1. Mn$_{3}$Ru$_{4}$Zn [R$\bar{3}$m, rhombohedral]: DFT (r2SCAN) (remark: doubtful) net spin moment 1.0 Bohr magnetons per atom
2. RbCo$_{3}$O$_{6}$ [C2/m, monoclinic], under biaxial strain of -2% in the (010) plane: hybrid DFT (HSE06) net spin moment 0.2 Bohr magnetons per atom